1. a-InGaZnO4 (cooling rate 270 K/ps), H atom (of a hydroxyl; nearest O at 0.975 and 2.21 Å; its O has Zn at 2.08 Å (which has 5 O), Zn at 2.11 Å (4 O), In at 2.19 Å (5 O)) at interstitial H (charge +1; as a hydroxyl; nearest metals Zn at 2.5 Å, Zn at 2.5 Å, In at 2.7 Å, Ga at 3.0 Å and Ga at 3.0 Å): LAK on r2SCAN geometries (remark: such values missed their lab check, which had only other elements; a learned potential made the glass) C_Q (e²qQ/h) of ²H 0.269 MHz, asymmetry parameter η of the electric field gradient tensor 0.04